GeSe4Sn (P2/m, no. 10) (+2% uniaxial deformation along [001], cell otherwise fixed) was studied in PBE+D3(BJ), where its mean distance to the closest neighbouring atom equals 2.631 Å, its minimum distance from Ge to its nearest neighbors equals 2.607 Å and its longest Ge bond length in the first coordination shell equals 2.630 Å.

Within DFT-PBE, Al4AsPSe3 (P-6m2) (on the lattice of Al4AsPS3) is found to have a mean distance to the closest neighbouring atom of 2.420 Å and an average nearest-neighbor distance at the 4-coordinate Se site of 2.438 Å.

Ru2W (P-3m1, no. 164) (keeping the WMo2 lattice) was studied in DFT-PBE, where its mean distance to the closest neighbouring atom equals 2.681 Å and its average nearest-neighbor distance at the 8-coordinate Ru site equals 2.788 Å.

Within DFT-PBE, C2TiV (R-3m, no. 166) (shear strain of +3.38% between the [1-100] and [0001] directions) is found to have a mean distance to the closest neighbouring atom of 2.074 Å, a minimum distance from Ti to its nearest neighbors of 2.113 Å and a longest Ti bond length in the first coordination shell of 2.164 Å.

Within DFT-PBE, WO3 (Pm-3m) (+2% biaxial strain in the (001) plane, other dimensions held) is found to have a mean distance to the closest neighbouring atom of 1.936 Å, a minimum distance from W to its nearest neighbors of 1.917 Å and a longest W bond length in the first coordination shell of 1.955 Å.

CuPd3Sn4 (P-3m1, no. 164) (keeping the Au3CuSn4 lattice) was studied in DFT-PBE, where its mean distance to the closest neighbouring atom equals 2.778 Å and its average nearest-neighbor distance at the 8-coordinate Pd site equals 2.843 Å.

Rb4Se4Ti (P-43m, no. 215) (keeping the Cs4TiSe4 lattice) was studied in DFT-PBEsol, where its mean distance to the closest neighbouring atom equals 2.872 Å and its average nearest-neighbor distance at the 10-coordinate Rb site equals 3.844 Å.

In2SeS (R3m) (+2.25% shear strain between [1-100] and [0001]) was studied in PBE+D3(BJ), where its mean distance to the closest neighbouring atom equals 2.597 Å, its minimum distance from Se to its nearest neighbors equals 2.638 Å and its longest Se bond length in the first coordination shell equals 2.642 Å.

Within DFT-PBEsol, LaMn4Zn8 (I4/mmm, no. 139) (keeping the LaMn4Al8 lattice) is found to have a mean distance to the closest neighbouring atom of 2.639 Å and a first-shell ⟨d⟩ at the Zn site of 2.807 Å.

Within DFT (r2SCAN), NbSi4Ti (Pmma, no. 51) (biaxially strained by -4.5% in the (001) plane, cell otherwise fixed) is found to have a mean distance to the closest neighbouring atom of 2.408 Å, a minimum distance from Si to its nearest neighbors of 2.328 Å and a longest Si bond length in the first coordination shell of 3.064 Å.

Sn4Ge9Si3 (P3m1) (+3% uniaxial strain along [0001], other dimensions held) was studied in DFT-PBEsol, where its mean distance to the closest neighbouring atom equals 2.517 Å, its minimum distance from Si to its nearest neighbors equals 2.446 Å and its longest Si bond length in the first coordination shell equals 2.576 Å.

Within DFT-PBE, HfSn3Se8 (R-3m) (on the lattice of HfSn3S8) is found to have a mean distance to the closest neighbouring atom of 2.674 Å and an average nearest-neighbor distance at the 3-coordinate Se site of 2.694 Å.

NiSi (P213) (on the lattice of RuSi) was studied in DFT-PBE, where its mean distance to the closest neighbouring atom equals 2.393 Å and its average nearest-neighbor distance at the 13-coordinate Ni site equals 2.709 Å.

P4S5 (P21/m) (+1.5% uniaxial strain along [001], other dimensions held) was studied in r2SCAN+D3(BJ), where its mean distance to the closest neighbouring atom equals 2.108 Å, its minimum distance from S to its nearest neighbors equals 2.102 Å and its longest S bond length in the first coordination shell equals 2.129 Å.

Pt3S8V (P2/m, no. 10) (keeping the VPt3Se8 lattice) was studied in PBE+D3(BJ), where its mean distance to the closest neighbouring atom equals 2.432 Å and its average nearest-neighbor distance at the 3-coordinate S site equals 2.437 Å.

MoSb (P63/mmc, no. 194) (keeping the CrSb lattice) was studied in DFT-PBEsol, where its mean distance to the closest neighbouring atom equals 2.696 Å and its average nearest-neighbor distance at the 8-coordinate Mo site equals 2.741 Å.

Within rev-vdW-DF2, MoS3SeTi (P3m1, no. 156) (biaxially strained by +1.5% in the (0001) plane, cell otherwise fixed) is found to have a mean distance to the closest neighbouring atom of 2.455 Å, a minimum distance from Mo to its nearest neighbors of 2.433 Å and a longest Mo bond length in the first coordination shell of 2.554 Å.

Sc2PtLi (Fm-3m) (on the lattice of Sc2PtGa) was studied in DFT-PBE, where its mean distance to the closest neighbouring atom equals 2.889 Å and its average nearest-neighbor distance at the 8-coordinate Li site equals 2.889 Å.

Pb2BiPO6 (P4/mmm) (on the lattice of Pb2BiVO6) was studied in DFT-PBEsol, where its mean distance to the closest neighbouring atom equals 2.070 Å and its average nearest-neighbor distance at the 2-coordinate P site equals 1.621 Å.

Within DFT-PBEsol, GeNbSi3Ti3 (Pm, no. 6) (shear strain of +4.5% between the [010] and [001] directions) is found to have a mean distance to the closest neighbouring atom of 2.520 Å, a minimum distance from Nb to its nearest neighbors of 2.531 Å and a longest Nb bond length in the first coordination shell of 2.968 Å.

Within DFT-PBE, CoPt2Si4Ti (Pm, no. 6) (+1.5% uniaxial deformation along [010], cell otherwise fixed) is found to have a mean distance to the closest neighbouring atom of 2.414 Å, a minimum distance from Co to its nearest neighbors of 2.337 Å and a longest Co bond length in the first coordination shell of 2.444 Å.

Within DFT (LDA), Ru3AgS3 (P63/m) (on the lattice of Mo3AgS3) is found to have a mean distance to the closest neighbouring atom of 2.407 Å and an average nearest-neighbor distance at the 11-coordinate Ru site of 2.598 Å.

Within DFT-PBEsol, tetragonal BaO3Ti (shear strain of +5.4% between the [110] and [001] directions) (remark: doubtful: the cells may differ in a second way, such as a distortion that only some of them made, so their differences needn't come from the stated change) is found to have a mean distance to the closest neighbouring atom of 2.045 Å, a minimum distance from Ti to its nearest neighbors of 1.842 Å and a longest Ti bond length in the first coordination shell of 2.234 Å.

HfSi8V3 (Amm2, no. 38) (keeping the HfTi3Si8 lattice) was studied in DFT-PBEsol, where its mean distance to the closest neighbouring atom equals 2.506 Å and its average nearest-neighbor distance at the 10-coordinate V site equals 2.655 Å.

A free-standing 2D crystal of Ge3SSe5 was studied in DFT (LDA), where its mean distance to the closest neighbouring atom equals 2.481 Å, its thickness between the outermost atoms equals 3.038 Å, its cell length a equals 3.492 Å, its unit-cell parameter b equals 18.26 Å and its average nearest-neighbor distance at the 6-coordinate Ge site equals 2.510 Å.

Within DFT-PBE, Fe3Ni2Pt (C2/m, no. 12) (biaxially strained by +3% in the (001) plane, cell otherwise fixed) is found to have a mean distance to the closest neighbouring atom of 2.553 Å, a minimum distance from Fe to its nearest neighbors of 2.530 Å and a longest Fe bond length in the first coordination shell of 2.688 Å.

Within DFT-PBEsol, Co4N4Os (P-43m, no. 215) (keeping the Mg4OsN4 lattice) is found to have a mean distance to the closest neighbouring atom of 2.044 Å and a first-shell ⟨d⟩ at the Co site of 2.220 Å.

Ba2O6TiZr (P4/mmm, no. 123) (-1.5% uniaxial deformation along [001], cell otherwise fixed) was studied in DFT-PBEsol, where its mean distance to the closest neighbouring atom equals 2.157 Å, its minimum distance from O to its nearest neighbors equals 1.907 Å and its longest O bond length in the first coordination shell equals 2.092 Å.

Within DFT-PBEsol, CaF6Pd (R-3, no. 148) (biaxially strained by -3% in the (0001) plane, cell otherwise fixed) is found to have a mean distance to the closest neighbouring atom of 1.952 Å, a minimum distance from F to its nearest neighbors of 1.909 Å and a longest F bond length in the first coordination shell of 1.909 Å.

SnO2 (P42/nmc) was studied in DFT (r2SCAN) (remark: doubtful), where its mean distance to the closest neighbouring atom equals 2.019 Å and its average nearest-neighbor distance at the 4-coordinate Sn site equals 2.019 Å.

Ca2O6SnZr (Fm-3m, no. 225) was studied in DFT-PBEsol (remark: doubtful), where its mean distance to the closest neighbouring atom equals 2.187 Å, its cell length a equals 8.101 Å and its average nearest-neighbor distance at the 6-coordinate Sn site equals 2.014 Å.

Within DFT-PBE, CoMnNi6 (P4/mmm, no. 123) (-1.5% uniaxial deformation along [001], cell otherwise fixed) is found to have a mean distance to the closest neighbouring atom of 2.475 Å, a minimum distance from Mn to its nearest neighbors of 2.507 Å and a longest Mn bond length in the first coordination shell of 2.520 Å.